Computed values

At the harmonic transition-state theory on rev-vdW-DF2 level, HCHO* → CH2* + O* on EtCp-precovered Rh(111) (1.9 EtCp/nm²) (1.57 nm² surface supercell) (remark: this method missed its lab check on clean surfaces' barriers; any barrier to entering the layer is left out) shows a log10 of the reactive sticking probability at 300 °C, assuming no blocking by the layer of -4.2.